Calculated properties

Compound  Theory  Remark  Result
single Ir adatom at a close-packed step on the Ni(100) surface  transition-state theory on r2SCAN+rVV10 with RPBE's prefactor  this method missed its lab check on barriers; the adatom is metastable, as it's lower once it enters or rearranges the surface  Γ_edge per path for hops along the step foot at 25 °C 48 s⁻¹; Γ_edge per path for hops along the step foot at 100 °C 7000 s⁻¹; Γ_edge per path for hops along the step foot at 250 °C 2.1e+06 s⁻¹; Γ_edge per path for hops along the step foot at 400 °C 4.8e+07 s⁻¹
lone In adatom on stepped Au(111) at the B step (triangular microfacet)  transition-state theory on RPBE with r2SCAN+rVV10's prefactor  the same calculation in r2SCAN+rVV10 missed its lab check on barriers; only a scale, as the barrier is under 3 kT  Γ_edge per path for hops along the step foot at 100 °C 1.2e+11 s⁻¹; Γ_edge per path for hops along the step foot at 250 °C 2.4e+11 s⁻¹; Γ_edge per path for hops along the step foot at 400 °C 3.7e+11 s⁻¹
single Ti adatom at a close-packed step on the Rh(100) surface  transition-state theory on PBEsol  the same calculation in r2SCAN+rVV10 missed its lab check on barriers  Γ_edge per path for hops along the step foot at 25 °C 21 s⁻¹; Γ_edge per path for hops along the step foot at 100 °C 4200 s⁻¹; Γ_edge per path for hops along the step foot at 250 °C 1.8e+06 s⁻¹; Γ_edge per path for hops along the step foot at 400 °C 5.1e+07 s⁻¹
a single Al adatom at a B step (with a triangular microfacet), with Mn in every second site of its edge, of Al(111)  transition-state theory on PBEsol  the same calculation in r2SCAN+rVV10 missed its lab check on barriers; the added element's arrangement is assumed  Γ_edge per path for hops along the step foot at 25 °C 14 s⁻¹; Γ_edge per path for hops along the step foot at 100 °C 2800 s⁻¹; Γ_edge per path for hops along the step foot at 250 °C 1.2e+06 s⁻¹; Γ_edge per path for hops along the step foot at 400 °C 3.3e+07 s⁻¹
a single Mg adatom at a B step (with a triangular microfacet) of Mg(0001)  transition-state theory on PBEsol with r2SCAN+rVV10's prefactor  the same calculation in r2SCAN+rVV10 missed its lab check on barriers; only a scale, as the barrier is under 3 kT  Γ_edge per path for hops along the step foot at 400 °C 2.1e+11 s⁻¹
single Bi adatom at a close-packed step of fcc Co(100)  transition-state theory on RPBE  the same calculation in r2SCAN+rVV10 missed its lab check on barriers; the program warned about an electronic state  Γ_edge per path for hops along the step foot at 25 °C 1.2e+08 s⁻¹; Γ_edge per path for hops along the step foot at 100 °C 7.8e+08 s⁻¹; Γ_edge per path for hops along the step foot at 250 °C 6.6e+09 s⁻¹; Γ_edge per path for hops along the step foot at 400 °C 2.1e+10 s⁻¹
a single Fe adatom at a B step (with a triangular microfacet) of Hf(0001)  transition-state theory on PBEsol  the same calculation in r2SCAN+rVV10 missed its lab check on barriers; the adatom is metastable, as it's lower once it enters or rearranges the surface; functionals disagree on its spin  Γ_edge per path for hops along the step foot at 25 °C 7.9e+10 s⁻¹
a single Hf adatom at a close-packed step of W(110)  transition-state theory on RPBE with r2SCAN+rVV10's prefactor  the same calculation in r2SCAN+rVV10 missed its lab check on barriers  Γ_edge per path for hops along the step foot at 25 °C 83 s⁻¹; Γ_edge per path for hops along the step foot at 100 °C 9900 s⁻¹; Γ_edge per path for hops along the step foot at 250 °C 2.3e+06 s⁻¹; Γ_edge per path for hops along the step foot at 400 °C 4.8e+07 s⁻¹
lone Cu adatom on stepped Ag(111) at the B step (triangular microfacet)  transition-state theory on PBEsol with r2SCAN+rVV10's prefactor  the same calculation in r2SCAN+rVV10 missed its lab check on barriers  Γ_edge per path for hops along the step foot at 25 °C 6.9e+06 s⁻¹; Γ_edge per path for hops along the step foot at 100 °C 8.7e+07 s⁻¹; Γ_edge per path for hops along the step foot at 250 °C 1.6e+09 s⁻¹; Γ_edge per path for hops along the step foot at 400 °C 7.8e+09 s⁻¹
single adatom of W at a step of type A (square microfacet) on Ir(111)  transition-state theory on RPBE with r2SCAN+rVV10's prefactor  the same calculation in r2SCAN+rVV10 missed its lab check on barriers  Γ_edge per path for hops along the step foot at 25 °C 2.6e-09 s⁻¹; Γ_edge per path for hops along the step foot at 100 °C 4.7e-05 s⁻¹; Γ_edge per path for hops along the step foot at 250 °C 3.2 s⁻¹; Γ_edge per path for hops along the step foot at 400 °C 1600 s⁻¹
lone Pt adatom on stepped Pd(111) at the B step (triangular microfacet)  transition-state theory on RPBE with PBEsol's prefactor  the same calculation in r2SCAN+rVV10 missed its lab check on barriers; the adatom is metastable, as it's lower once it enters or rearranges the surface; the slab's magnetism may be an artefact  Γ_edge per path for hops along the step foot at 25 °C 580 s⁻¹; Γ_edge per path for hops along the step foot at 100 °C 48000 s⁻¹; Γ_edge per path for hops along the step foot at 250 °C 7.2e+06 s⁻¹; Γ_edge per path for hops along the step foot at 400 °C 1.2e+08 s⁻¹
lone Cr adatom on stepped Cu(111) at the B step (triangular microfacet)  transition-state theory on RPBE with r2SCAN+rVV10's prefactor  the same calculation in r2SCAN+rVV10 missed its lab check on barriers  Γ_edge per path for hops along the step foot at 25 °C 1e+09 s⁻¹; Γ_edge per path for hops along the step foot at 100 °C 4.7e+09 s⁻¹; Γ_edge per path for hops along the step foot at 250 °C 2.7e+10 s⁻¹; Γ_edge per path for hops along the step foot at 400 °C 7.1e+10 s⁻¹